First-principles data

According to r2SCAN+rVV10, P2₁/c La₂Si₂O₇(001) covered by I4/mcm Zr₂Ni(110) has a shortest interatomic distance across the interface of 2.26 Å and an interface dipole of 0.43 eV.